Computed values

With DFT (r2SCAN), we obtain for a neutral Al-on-S antisite (site 3 of 3) in Al2S3 [C2/m] (60-atom cell, Al-rich) a defect formation enthalpy ΔHf of 2.35 eV.
With DFT (r2SCAN), we obtain for a neutral Te vacancy (site 3 of 4) in a sheet of ReTe2 (36-atom cell, Te-rich) a defect formation enthalpy ΔHf of 2.45 eV.
Calculations on the neutral Cd vacancy (site 3 of 4) in orthorhombic Cd₄Hg₃Te₇ [Imm2, No. 44] (pure-element reservoirs, 28-atom supercell) with DFT (r2SCAN) (remark: doubtful: it includes the strain energy of another functional's geometry) yield a defect formation enthalpy ΔHf of 2.69 eV.
Calculations on a neutral Se antisite on the S site in monoclinic PbSn₂S₂Se [P2₁, No. 4] (pure-element reservoirs, 24-atom supercell) with SevenNet-l3i5 (machine-learned potential) yield a defect formation enthalpy ΔHf of -0.03 eV.
With r2SCAN+rVV10, we obtain for the neutral Sr vacancy (next to 6 As, 3 Cu and 3 Fe) in trigonal Sr₃Cu₂Fe₂As₄ [P3̄m1, No. 164] (pure-element reservoirs, 33-atom supercell) (remark: doubtful: it includes the strain energy of another functional's geometry) a defect formation enthalpy ΔHf of 3.61 eV.
Calculations on a neutral O vacancy (site 2 of 2) in NaBaTa2O6 [Cmmm] (30-atom cell, from the pure elements) with r2SCAN+D3(BJ) (remark: doubtful: it includes the strain energy of another functional's geometry) yield a defect formation enthalpy ΔHf of 7.13 eV.
With DFT (r2SCAN), we obtain for a neutral Se-on-Te antisite (site 1 of 3) in SnGe3SeTe3 [Pm] (32-atom cell, from the pure elements) a defect formation enthalpy ΔHf of -0.17 eV.
With DFT (PBEsol), we obtain for a neutral H interstitial in rock-salt SnAs [Fm-3m] (32-atom cell, Sn-rich) (remark: doubtful) a defect formation enthalpy ΔHf of 0.85 eV.
With MACE-MPA-0 (machine-learned potential), we obtain for a neutral Sc vacancy in Sc4TiAs5 [I4/m] (40-atom cell, from the pure elements) a defect formation enthalpy ΔHf of 4.01 eV.
Calculations on the neutral Ca vacancy in monoclinic CaB₂S₄ [Cc, No. 9] (pure-element reservoirs, 42-atom supercell) with MACE-MPA-0 (machine-learned potential) yield a defect formation enthalpy ΔHf of 4.59 eV.
With hybrid DFT (HSE06), we obtain for a neutral Ni antisite on the vanadium site in triclinic NiV₂F₁₂ [P1̄, No. 2] (pure-element reservoirs, 45-atom supercell) (remark: doubtful: it includes the strain energy of another functional's geometry) a defect formation enthalpy ΔHf of 10.20 eV.
With DFT (PBEsol), we obtain for the neutral Cu vacancy in orthorhombic CuNiIrS₄ [Imma, No. 74] (pure-element reservoirs, 28-atom supercell) a defect formation enthalpy ΔHf of 1.14 eV.
With hybrid DFT (HSE06), we obtain for a neutral C antisite on the N site (site 3 of 3) in monoclinic Zr₈C₃N₄ [C2/m, No. 12] (pure-element reservoirs, 30-atom supercell) (remark: doubtful: it includes the strain energy of another functional's geometry) a defect formation enthalpy ΔHf of 1.57 eV.
Calculations on the neutral Y vacancy in hexagonal YAuSi [P6₃/mmc, No. 194] (pure-element reservoirs, 24-atom supercell) with OFR2 (remark: doubtful: it includes the strain energy of another functional's geometry) yield a defect formation enthalpy ΔHf of 4.22 eV.
With DFT (r2SCAN), we obtain for a neutral Fe antisite on the Ga site (next to 10 Fe and 2 Ga) in orthorhombic Fe₅Ga₃ [Cmmm, No. 65] (iron-rich, 32 atoms/cell) a defect formation enthalpy ΔHf of 0.33 eV.
With DFT (PBEsol), we obtain for a neutral O vacancy in La3GaO [C2/m] (30-atom cell, from the pure elements) a defect formation enthalpy ΔHf of 5.86 eV.
With r2SCAN+D4, we obtain for a neutral P-on-Ga antisite (site 3 of 4) in Ga4Al4N7P [Cm] (32-atom cell, from the pure elements) (remark: doubtful: it includes the strain energy of another functional's geometry) a defect formation enthalpy ΔHf of 3.61 eV.
With PET-OMat-S+D3(BJ) (machine-learned potential), we obtain for the neutral In vacancy (site 1 of 4) in trigonal In₂AlP₂As [P3m1, No. 156] (pure-element reservoirs, 48-atom supercell) a defect formation enthalpy ΔHf of 2.69 eV.
With DFT (PBEsol), we obtain for a neutral Rh antisite on the Ga site (next to 4 Ga, 8 Rh and 2 Sc) in orthorhombic ScRh₄Ga₃ [Pmmm, No. 47] (pure-element reservoirs, 32-atom supercell) a defect formation enthalpy ΔHf of 1.69 eV.
Calculations on the neutral Cu vacancy (next to 6 Au, 4 Cu and 2 Pt) in orthorhombic PtAu₅Cu₆ [Immm, No. 71] (pure-element reservoirs, 36-atom supercell) with hybrid DFT (HSE06) (remark: doubtful: it includes the strain energy of another functional's geometry) yield a defect formation enthalpy ΔHf of 0.92 eV.
With TM, we obtain for a neutral Cd vacancy (site 3 of 3) in MgCd5Te6 [R3] (24-atom cell, from the pure elements) (remark: doubtful: it includes the strain energy of another functional's geometry) a defect formation enthalpy ΔHf of 2.71 eV.
Calculations on a neutral Sr vacancy in SrPt3P [C2/m] (30-atom cell, from the pure elements) with DFT (r2SCAN) yield a defect formation enthalpy ΔHf of 3.94 eV.
With DFT (PBEsol), we obtain for a neutral Pd-on-La antisite (12-fold site) in La2Pd5Ge2 [P4/mmm] (36-atom cell, from the pure elements) a defect formation enthalpy ΔHf of 2.78 eV.
With DFT (PBEsol), we obtain for a neutral B-on-C antisite in UB2C [Pmma] (32-atom cell, from the pure elements) a defect formation enthalpy ΔHf of 1.08 eV.
Calculations on a neutral Sb interstitial in rhombohedral TlSbO₃ [R3̄, No. 148] (pure-element reservoirs, 30-atom supercell) with BLYP (remark: doubtful: it includes the strain energy of another functional's geometry) yield a defect formation enthalpy ΔHf of 2.48 eV.
Calculations on the neutral Pd vacancy (site 4 of 6) in tetragonal Pd₁₅AgSn₄ [P4/mmm, No. 123] (pure-element reservoirs, 40-atom supercell) with r2SCAN+SOC (remark: doubtful: it includes the strain energy of another functional's geometry) yield a defect formation enthalpy ΔHf of 1.25 eV.
With DFT (PBEsol), we obtain for the neutral In vacancy in hexagonal IrZnIn₂ [P6₃/mmc, No. 194] (pure-element reservoirs, 32-atom supercell) a defect formation enthalpy ΔHf of -0.01 eV.
With PET-OMat-S (machine-learned potential), we obtain for a neutral Pt vacancy in SrYPt2Ga2 [C2/m] (24-atom cell, from the pure elements) a defect formation enthalpy ΔHf of 2.55 eV.
With GAM, we obtain for a neutral Au vacancy (next to 3 Ag and 9 Au) in Au5Ag2 [P-1] (28-atom cell, Ag-rich) (remark: doubtful: it includes the strain energy of another functional's geometry) a defect formation enthalpy ΔHf of 0.42 eV.
Calculations on the neutral Bi vacancy (site 2 of 2) in trigonal InBi₄Se₇ [P3̄m1, No. 164] (pure-element reservoirs, 36-atom supercell) with PET-OMat-S (machine-learned potential) (remark: doubtful: it includes the strain energy of another functional's geometry) yield a defect formation enthalpy ΔHf of 2.80 eV.
With r2SCAN+rVV10, we obtain for a neutral vanadium antisite on the Ni site in monoclinic Ni₂VPO₇ [Cm, No. 8] (pure-element reservoirs, 33-atom supercell) a defect formation enthalpy ΔHf of -3.09 eV.
With hybrid DFT (HSE06), we obtain for a neutral Pt antisite on the Zr site (4-fold site) in trigonal Zr₆PtGe₂ [P31m, No. 157] (pure-element reservoirs, 27-atom supercell) (remark: doubtful: it includes the strain energy of another functional's geometry) a defect formation enthalpy ΔHf of -0.57 eV.